First-principles data

Compound; Space group; Functional; Remark; e15 coefficient [C/m2]; e31 coefficient [C/m2]
MgMn5O8; I-4m2; r2SCAN+U and HSE06; signs depend on the cell's orientation; -0.05; 0.01